First-principles data

formula; symmetry; case; functional; remark; result
tetragonal PdHf2Sb3; P-4m2; -; DFT-PBEsol; -; density of electronic states g(E) within roughly 0.4 eV on either side of the Fermi level 0.536 states/eV per atom
hexagonal MgSrSi4; P6/mmm; -; vdW-DF2; -; density of electronic states g(E) within roughly 0.4 eV on either side of the Fermi level 0.449 states/eV per atom
Hf3WC4; C2/m; -; DFT-PBEsol; -; density of electronic states g(E) within roughly 0.4 eV on either side of the Fermi level 0.225 states/eV per atom
tetragonal In5Ti2; P4/mbm; substitutional Ru impurity at the In site (site 2 of 2), sublattice concentration 1/20; DFT-PBEsol; -; density of electronic states g(E) within roughly 0.4 eV on either side of the Fermi level 0.706 states/eV per atom
trigonal PtZr2HfTe8; P3m1; -; SOGGA; -; density of electronic states g(E) within roughly 0.4 eV on either side of the Fermi level 0.319 states/eV per atom
La6Sb5Se; C2/m; K substituting for La (site 1 of 2), 1 in 18; DFT (LDA); -; density of electronic states g(E) within roughly 0.4 eV on either side of the Fermi level 0.200 states/eV per atom
cubic AlNiRuTi; F-43m; neutral Ni vacancy, supercell of 32 atoms; r2SCAN+rVV10; -; density of electronic states g(E) within roughly 0.4 eV on either side of the Fermi level 0.527 states/eV per atom
monoclinic MoLa2STe4; Pm; -; rev-vdW-DF2; -; density of electronic states g(E) within roughly 0.4 eV on either side of the Fermi level 0.686 states/eV per atom
orthorhombic NbBa5N4F2; Amm2; substitutional C impurity at the N site (4-fold site), sublattice concentration 1/16; DFT-PBEsol; -; density of electronic states g(E) within roughly 0.4 eV on either side of the Fermi level 0.211 states/eV per atom
SrTiSn3; P63/mmc; -; DFT-PBEsol; -; density of electronic states g(E) within roughly 0.4 eV on either side of the Fermi level 0.641 states/eV per atom
hexagonal W3BaSe3; P63/m; -; DFT-PBEsol; doubtful; density of electronic states g(E) within roughly 0.4 eV on either side of the Fermi level 0.357 states/eV per atom
Mg6CrS8; Fm-3m; neutral S vacancy (6-fold site), 30-atom cell; DFT-r2SCAN; -; "density of electronic states g(E) within roughly 0.4 eV on either side of the Fermi level 0.002 states/eV per atom; total magnetic moment per cell 6 μB; maximum spin magnetic moment on a single atom 2.892 μB"
tetragonal V2MgO4; I41/amd; substitutional Ta impurity at the Mg site, sublattice concentration 1/4; DFT-HSE06; "not the ground state; doubtful: the cell's symmetry or starting geometry may have kept it from a lower structure"; density of electronic states g(E) within roughly 0.4 eV on either side of the Fermi level 0.058 states/eV per atom
orthorhombic Ni12PtFe3; Pmmm; neutral Fe on the Ni site (site 4 of 5), supercell of 32 atoms; DFT-r2SCAN; -; "density of electronic states g(E) within roughly 0.4 eV on either side of the Fermi level 0.746 states/eV per atom; spin polarization near E_F -61.06 %; total magnetic moment per cell 38.66 μB; maximum spin magnetic moment on a single atom 3.188 μB"
tetragonal RuCr8; I4/mmm; -; vdW-DF3-opt2; -; density of electronic states g(E) within roughly 0.4 eV on either side of the Fermi level 1.002 states/eV per atom
Y6RuSb2; P-62m; -; r2SCAN+SOC; -; density of electronic states g(E) within roughly 0.4 eV on either side of the Fermi level 0.927 states/eV per atom
Ge6Si5C; Pmm2; In substituting for Si (site 2 of 5), 1 in 20; r2SCAN+SOC; -; density of electronic states g(E) within roughly 0.4 eV on either side of the Fermi level 0.091 states/eV per atom
rocksalt scandium monosulfide; -; substitutional vanadium impurity at the Sc site, sublattice concentration 1/16; r2SCAN+D3(BJ)-ATM; -; "density of electronic states g(E) within roughly 0.4 eV on either side of the Fermi level 0.504 states/eV per atom; spin polarization near E_F 0.52 %; total magnetic moment per cell 2.553 μB; maximum spin magnetic moment on a single atom 2.442 μB"
monoclinic CuAu3Mg; C2/c; substitutional Li impurity at the Mg site, sublattice concentration 1/6; OFR2; -; density of electronic states g(E) within roughly 0.4 eV on either side of the Fermi level 0.291 states/eV per atom
hexagonal ordered Zr3Ga0.5Al0.5; P-6m2; neutral Ga on the Zr site (site 1 of 2), supercell of 48 atoms; DFT-r2SCAN; -; density of electronic states g(E) within roughly 0.4 eV on either side of the Fermi level 0.818 states/eV per atom
Hf3RhCu2Al3; P31m; Ga substituting for Al, 1 in 9; DFT-HSE06; -; density of electronic states g(E) within roughly 0.4 eV on either side of the Fermi level 0.475 states/eV per atom
tetragonal ZnAg2AsS4; I-4; neutral Zn vacancy, supercell of 32 atoms; DFT (LDA); -; density of electronic states g(E) within roughly 0.4 eV on either side of the Fermi level 0.280 states/eV per atom
tetragonal AlRh3; I4/mmm; substitutional Hg impurity at the Al site, sublattice concentration 1/8; optPBE-vdW; -; density of electronic states g(E) within roughly 0.4 eV on either side of the Fermi level 0.890 states/eV per atom
L12 NbRu3; Pm-3m; Mn substituting for Nb, 1 in 8; DFT-PBEsol; -; "density of electronic states g(E) within roughly 0.4 eV on either side of the Fermi level 1.057 states/eV per atom; spin polarization near E_F 0.85 %; maximum spin magnetic moment on a single atom 0.860 μB"